DFT results

HfOsCoGa [F-43m, cubic] / PET-OMat-S (machine-learned potential) / V/N 14.8 Å3/atom
Ta2RuN [P-6m2, hexagonal] / PBEsol / (ρλ)_ab 6.688 10⁻¹⁶ Ω m² / ρλ product along [001] 22.51 10⁻¹⁶ Ω m²
CsClF6 [R-3m, rhombohedral] / HSE06 / lowest zone-center optical phonon frequency (negative if imaginary) 32.65 cm⁻¹
Pb2Cd2S3Te [Pm], +4.5% uniaxial strain along [010] / HISS / V/N 30.6 Å3/atom
Sn5Se3Te2 [Immm, orthorhombic] / PBEsol / formation energy -0.36 eV atom⁻¹
In2Ga2S3Se [Cm, monoclinic], under biaxial strain of +3% in the (100) plane / SevenNet-0+D3(BJ) (machine-learned potential) / V/N 25.9 Å3/atom
Ti2TaGe2Si4 [C222, orthorhombic] / revTPSS / formation energy -0.63 eV atom⁻¹
Ba2OsBiO6 [R-3, rhombohedral], ε = +1.5% along [1-100], all other strain components zero / HSE06 (remark: not the ground state; without LO-TO splitting) / highest-frequency Γ mode without LO–TO splitting 741 cm⁻¹